Calculated properties

At the HSE06 level, interstitial O near the a-ZrO2/a-Al2O3 interface (interface 1, depth 0.9 Å into a-Al2O3, CN(Al) = 2 and CN(Zr) = 1 for charge +2, CN(Al) = 3 for charge -2) (remark: one site in one model; a metastable level; the defect moves or rebonds away from this site; its depth differs with its charge; this method missed its lab check; includes rebonding) shows a mass-weighted atomic displacement on charge capture or emission, ΔQ (0/-1) of 21.1 amu^½ Å.
According to LAK on r²SCAN geometries, a Ga atom (bonded to 4 O; 3.13 Å from the defect) at an O vacancy (charge 0; the missing O was bonded to 3 Ga; nearest metals Ga at 1.6 Å, Ga at 1.7 Å, Ga at 2.3 Å, Ga at 2.9 Å and Ga at 3.1 Å) in amorphous In-Ga-O with In:Ga = 1:2 (remark: such values missed their lab check; a learned potential made the glass) has a ⁷¹Ga quadrupolar coupling constant C_Q of 20.0 MHz.
At the RPBE//rev-vdW-DF2 level, atomic H adsorbed on Al-terminated θ-CuAl2(001) precovered with 2.2 Me-amd per nm² (1.83 nm² cell, Me-amd: N,N'-dimethylacetamidinate) (remark: the same calculation in rev-vdW-DF2 missed its lab check on clean surfaces; the layer has a lower arrangement that the search missed; the clean surface's cell may differ in width) shows a shift in adsorption energy vs. the clean surface (positive if weaker) of -0.09 eV.
According to r2SCAN, an O atom (neighbours Ga at 1.86 Å (which has 4 O), Ga at 2.00 Å (5 O), Ga at 2.05 Å (5 O), In at 2.42 Å (6 O); 2.88 Å from the defect) at interstitial H (charge -1; as H on metal; nearest metals Ga at 1.9 Å, In at 1.9 Å, Ga at 3.0 Å, Ga at 3.2 Å and Ga at 3.5 Å) in amorphous In-Ga-O with In:Ga = 1:5 (remark: not checked against measurements; a learned potential made the glass; usually not the lowest form at this charge; without the cell's charged background, about 0.2 eV higher per unit of positive charge; with the core hole its sign may differ) has an initial-state O 1s binding energy relative to the average for oxygen in the defect-free film of 0.73 eV and an O 1s binding energy shift in the initial-state approximation, relative to the same atom without the defect of 0.78 eV.